DFT results

Compound & Case & Theory & Remark & Result \\
\hline
GaN(0001), with NH2 on three in four of the top Ga atoms and NH3 on the rest, after adsorbing 5.7 HF per nm² & 1.05 nm² cell & r2SCAN+rVV10 & the polar slab has an unscreened field & mean net atomic charge (Bader) before modification, surface N that gains 1 added H neighbours -1.30 e; avg. Bader partial charge, surface N carrying 1 added H, after modification -1.31 e \\
Ge(111) bearing one Cl per top Ge atom, following adsorption of 3.2 Cl per nm² & 1.25 nm² cell & r2SCAN+rVV10 & a rebuilt layer, which a real surface needn't reach & mean net atomic charge (Bader) before modification, surface Ge that gains 1 added Cl neighbours -0.01 e; avg. Bader partial charge, surface Ge carrying 1 added Cl, after modification 0.38 e; ⟨d(Ge–Ge)⟩ of the intact back bonds before modification for surface Ge bonded to 1 of the added Cl atoms 2.450 Å; post-modification average Ge–Ge back-bond distance (unbroken bonds) at surface Ge sites with 1 added Cl 2.429 Å \\
initially bare monoclinic WO3(001), after adsorbing 0.9 HCl per nm² & 1.08 nm² cell & r2SCAN+rVV10 & - & mean net atomic charge (Bader) before modification, surface O that gains 1 added H neighbours -0.80 e; avg. Bader partial charge, surface O carrying 1 added H, after modification -1.06 e \\
F/O/Ir(111) with θ_O = 0.25 ML (fcc, 2×2) and 15.7 F nm⁻² & 1.02 nm² cell & r2SCAN+rVV10 & a rebuilt layer, which a real surface needn't reach & pre-modification mean Bader charge, lifted surface Ir bonded to 5 added F 0.09 e; mean q$_{Bader}$(Ir) after modification, lifted surface Ir bonded to 5 added F atoms 2.41 e \\
hydroxylated (111) face of MgO with chlorine in place of 9.8 of the original 13.1 bridge-bonded OH groups per square nanometer & 0.92 nm² cell & r2SCAN+rVV10 & a rebuilt layer, which a real surface needn't reach & pre-modification mean Bader charge, lifted surface Mg bonded to 3 added Cl 1.75 e; mean q$_{Bader}$(Mg) after modification, lifted surface Mg bonded to 3 added Cl atoms 1.73 e; avg. Mg–O backbond length, pre-modification (only bonds left intact, raised surface Mg with 3 added Cl attached) 2.015 Å; mean d(Mg–O) of intact back bonds after modification (lifted surface Mg bearing 3 added Cl) 1.928 Å \\
H adsorbed on clean cubic TaN(100), coverage 7.8 nm⁻² & 0.77 nm² cell & r2SCAN+rVV10 & a rebuilt layer, which a real surface needn't reach; r2SCAN+rVV10's magnetism here may be an artefact; the starting surface has a lower form & mean net atomic charge (Bader) before modification, surface Ta that gains 1 added H neighbours 1.90 e; avg. Bader partial charge, surface Ta carrying 1 added H, after modification 1.79 e; mean interatomic distance, prior to modification, along the Ta–N back bonds that stay intact, for surface Ta binding 1 added H 2.184 Å; average backbond length to N after the modification for surface Ta bound to 1 of the added H (intact backbonds only) 2.212 Å \\
initially clean rutile GeO$_2$(110) with 0.9 adsorbed HF molecules per nm² & 1.07 nm² cell & r2SCAN+rVV10 & sensitive to the slab's thickness & mean net atomic charge (Bader) before modification, surface Ge that gains 1 added F neighbours 2.52 e; avg. Bader partial charge, surface Ge carrying 1 added F, after modification 2.62 e; mean interatomic distance, prior to modification, along the Ge–O back bonds that stay intact, for surface Ge binding 1 added F 1.852 Å; average backbond length to O after the modification for surface Ge bound to 1 of the added F (intact backbonds only) 1.912 Å \\
Si(100)-p(2×2) + 5.1 HCl/nm², adsorbed on the bare buckled-dimer surface & 1.18 nm² cell & r2SCAN+rVV10 & a rebuilt layer, which a real surface needn't reach & pre-modification mean Bader charge, lifted surface Si bonded to 3 added Cl -0.36 e; mean q$_{Bader}$(Si) after modification, lifted surface Si bonded to 3 added Cl atoms 1.90 e \\
otherwise bare amorphous HfO$_2$ slab carrying 5.0 adsorbed HBr per nm² & 1.20 nm² cell & r2SCAN+rVV10 & a rebuilt layer, which a real surface needn't reach; one patch of a glass that a learned potential made & mean net atomic charge (Bader) before modification, surface Hf that gains 1 added Br neighbours 2.66 e \\
initially clean GaAs(110) after adsorption of 22.2 F atoms per nm² & 1.35 nm² cell & r2SCAN+rVV10 & a rebuilt layer, which a real surface needn't reach & pre-modification mean Bader charge, lifted surface Ga bonded to 5 added F 0.73 e; mean q$_{Bader}$(Ga) after modification, lifted surface Ga bonded to 5 added F atoms 2.06 e; avg. Ga–As backbond length, pre-modification (only bonds left intact, raised surface Ga with 5 added F attached) 2.453 Å; mean d(Ga–As) of intact back bonds after modification (lifted surface Ga bearing 5 added F) 2.476 Å \\
diamond(111), with one H on each top C atom, after adsorbing 4.6 H per nm² & 0.88 nm² cell & r2SCAN+rVV10 & a rebuilt layer, which a real surface needn't reach & pre-modification mean Bader charge, lifted surface C bonded to 1 added H 0.02 e; mean q$_{Bader}$(C) after modification, lifted surface C bonded to 1 added H atoms -0.06 e; mean C–C back-bond length before modification (intact bonds, lifted surface C bonded to 1 added H) 1.532 Å; ⟨d_C–C⟩ of intact back bonds on the modified surface (lifted surface C bearing 1 added H) 1.338 Å \\
HCl-modified AlN(0001) (4.0 HCl adsorbed per nm², top Al initially 75% NH$_2$-capped and 25% NH$_3$-capped) & 1.00 nm² cell & r2SCAN+rVV10 & the polar slab has an unscreened field & mean net atomic charge (Bader) before modification, surface Al that gains 1 added Cl neighbours 2.50 e; avg. Bader partial charge, surface Al carrying 1 added Cl, after modification 2.49 e; mean interatomic distance, prior to modification, along the Al–N back bonds that stay intact, for surface Al binding 1 added Cl 1.898 Å; average backbond length to N after the modification for surface Al bound to 1 of the added Cl (intact backbonds only) 1.879 Å \\